LAK on r2SCAN geometries predicts that an In atom (bonded to 6 O at 2.05 to 2.48 Å) in amorphous indium-zinc oxide (2:1 In:Zn) (defect-free, melt-quenched sample 3) (remark: such values missed their lab check, which had only other elements; a learned potential made the glass) has a quadrupole coupling C_Q of ¹¹⁵In of -278 MHz.

HSE06 on r2SCAN geometries predicts that an In atom (bonded to 5 O; 2.66 Å from the defect) at interstitial H (charge -1; as a hydroxyl; nearest metals Ga at 2.4 Å, In at 2.7 Å, In at 2.7 Å, In at 2.9 Å and In at 3.1 Å) in In-Ga-Zn oxide (amorphous, 4:1:1 metal atomic ratio) (remark: such values missed their lab check, which had only other elements; a learned potential made the glass; metals trap two of the electrons, and in HSE06 such forms are almost never as stable as charge +1; includes a lasting rearrangement of the glass) has a quadrupole coupling C_Q of ¹¹⁵In of 394 MHz.

HSE06 on r2SCAN geometries predicts that an In atom (bonded to 6 O; 2.65 Å from the defect) at interstitial H (charge -1; as a hydroxyl; nearest metals Zn at 2.3 Å, Zn at 2.5 Å, In at 2.6 Å, In at 2.6 Å and In at 2.8 Å) in amorphous indium-zinc oxide (1:2 In:Zn) (remark: such values missed their lab check, which had only other elements; a learned potential made the glass; it may ionize in a larger cell; metals trap two of the electrons, and in HSE06 such forms are almost never as stable as charge +1; includes a lasting rearrangement of the glass) has a quadrupole coupling C_Q of ¹¹⁵In of -113 MHz.

LAK on r2SCAN geometries predicts that an In atom (bonded to 6 O at 2.10 to 2.63 Å) in In-Ga-Zn oxide (amorphous, 3:2:1 metal atomic ratio) (defect-free, melt-quenched sample 3) (remark: such values missed their lab check, which had only other elements; a learned potential made the glass) has a quadrupole coupling C_Q of ¹¹⁵In of 263 MHz.

DFT (r2SCAN) gives an In atom (bonded to 5 O; 3.54 Å from the defect) at interstitial H (charge -1; as H on metal; nearest metals In at 1.7 Å, In at 2.0 Å, In at 3.0 Å, In at 3.3 Å and In at 3.4 Å) in amorphous indium-gallium oxide (3:1 In:Ga) (remark: such values missed their lab check, which had only other elements; a learned potential made the glass; usually not the lowest form at this charge) a quadrupole coupling C_Q of ¹¹⁵In of -92 MHz and a field-gradient asymmetry η of 0.68.

HSE06 on r2SCAN geometries gives an In atom (bonded to 6 O; 2.97 Å from the defect) at interstitial H (charge -1; as H on metal; nearest metals Ga at 1.8 Å, In at 1.9 Å, In at 3.0 Å, In at 3.6 Å and In at 3.7 Å) in amorphous indium-gallium oxide (1:1 In:Ga) (remark: such values missed their lab check, which had only other elements; a learned potential made the glass; usually not the lowest form at this charge; includes a lasting rearrangement of the glass) a quadrupole coupling C_Q of ¹¹⁵In of 259 MHz.

HSE06 on r2SCAN geometries gives an In atom (bonded to 4 O; 3.69 Å from the defect) at an O vacancy holding one H (charge +1; as H on metal; the missing O was bonded to 2 In and 2 Zn; nearest metals Zn at 1.9 Å, In at 2.2 Å, In at 2.4 Å, Zn at 2.7 Å and Zn at 3.6 Å) in amorphous indium-zinc oxide (1:5 In:Zn) (remark: such values missed their lab check, which had only other elements; a learned potential made the glass) a quadrupole coupling C_Q of ¹¹⁵In of -227 MHz.

HSE06 on r2SCAN geometries gives an In atom (bonded to 4 O; to 5 O without the defect; 2.50 Å from the defect) at an O vacancy (charge 0; the missing O was bonded to 4 In; nearest metals In at 1.4 Å, In at 2.1 Å, In at 2.2 Å, In at 2.5 Å and In at 3.8 Å) in amorphous In-Ga-Zn oxide (In:Ga:Zn = 10:1:1) (remark: such values missed their lab check, which had only other elements; a learned potential made the glass; it may ionize in a larger cell) a quadrupole coupling C_Q of ¹¹⁵In of 131 MHz.

LAK on r2SCAN geometries gives an In atom (bonded to 6 O; 2.76 Å from the defect) at interstitial H (charge +1; as a hydroxyl; nearest metals Ga at 2.2 Å, Zn at 2.4 Å, Ga at 2.7 Å, In at 2.8 Å and In at 2.9 Å) in amorphous In-Ga-Zn oxide (In:Ga:Zn = 1:4:1) (remark: such values missed their lab check, which had only other elements; a learned potential made the glass) a quadrupole coupling C_Q of ¹¹⁵In of 125 MHz.

LAK on r2SCAN geometries gives an In atom (bonded to 6 O at 2.09 to 2.22 Å) in In-Ga-Zn oxide (amorphous, 1:2:1 metal atomic ratio) (defect-free, melt-quenched sample 5) (remark: such values missed their lab check, which had only other elements; a learned potential made the glass) a quadrupole coupling C_Q of ¹¹⁵In of -124 MHz.

HSE06 on r2SCAN geometries predicts that an In atom (bonded to 4 O; 3.57 Å from the defect) at an O vacancy holding one H (charge +1; as H on metal; the missing O was bonded to 1 In, 1 Ga and 1 Zn; nearest metals Ga at 1.9 Å, Zn at 2.2 Å, Zn at 2.7 Å, In at 3.0 Å and Ga at 3.7 Å) in In-Ga-Zn oxide (amorphous, 2:1:2 metal atomic ratio) (remark: such values missed their lab check, which had only other elements; a learned potential made the glass) has a quadrupole coupling C_Q of ¹¹⁵In of -214 MHz.

LAK on r2SCAN geometries predicts that an In atom (bonded to 6 O; 3.92 Å from the defect) at an O vacancy holding one H (charge +1; as H on metal; the missing O was bonded to 3 In and 1 Ga; nearest metals In at 2.3 Å, In at 2.4 Å, Ga at 2.4 Å, In at 2.5 Å and Ga at 2.8 Å) in amorphous In-Ga-Zn oxide (In:Ga:Zn = 2:3:1) (remark: such values missed their lab check, which had only other elements; a learned potential made the glass) has a quadrupole coupling C_Q of ¹¹⁵In of -238 MHz.

DFT (r2SCAN) gives an In atom (bonded to 5 O; to 6 O without the defect; 2.50 Å from the defect) at an O vacancy (charge +2; the missing O was bonded to 1 In and 3 Zn; nearest metals Zn at 2.1 Å, Zn at 2.1 Å, In at 2.5 Å, Zn at 2.8 Å and In at 3.3 Å) in amorphous indium-zinc oxide (1:3 In:Zn) (remark: such values missed their lab check, which had only other elements; a learned potential made the glass; the sign means little, as η is near 1) a quadrupole coupling C_Q of ¹¹⁵In of -257 MHz and a field-gradient asymmetry η of 0.93.

HSE06 on r2SCAN geometries predicts that an In atom (bonded to 6 O; 3.67 Å from the defect) (the higher in coupling of 2 such) at an O vacancy (charge 0; the missing O was bonded to 2 In and 1 Ga; nearest metals In at 1.6 Å, Ga at 1.7 Å, In at 2.6 Å, In at 3.3 Å and In at 3.6 Å) in amorphous In-Ga oxide (In:Ga = 2:1) (remark: such values missed their lab check, which had only other elements; a learned potential made the glass) has a quadrupole coupling C_Q of ¹¹⁵In of 443 MHz.

DFT (r2SCAN) gives an In atom (bonded to 5 O; 2.47 Å from the defect) at interstitial H (charge +1; as a hydroxyl; nearest metals In at 2.5 Å, In at 2.6 Å, In at 2.7 Å, In at 2.8 Å and In at 3.2 Å) in amorphous indium-zinc oxide (5:1 In:Zn) (remark: such values missed their lab check, which had only other elements; a learned potential made the glass) a quadrupole coupling C_Q of ¹¹⁵In of 295 MHz and a field-gradient asymmetry η of 0.74.

DFT (r2SCAN) gives an In atom (bonded to 5 O; 2.94 Å from the defect) at interstitial H (charge -1; as a hydroxyl; nearest metals In at 2.6 Å, In at 2.7 Å, In at 2.7 Å, In at 2.9 Å and In at 2.9 Å) in amorphous In₂O₃ (a-In₂O₃) (remark: such values missed their lab check, which had only other elements; a learned potential made the glass; metals trap two of the electrons, and in HSE06 such forms are almost never as stable as charge +1; includes a lasting rearrangement of the glass) a quadrupole coupling C_Q of ¹¹⁵In of -153 MHz and a field-gradient asymmetry η of 0.58.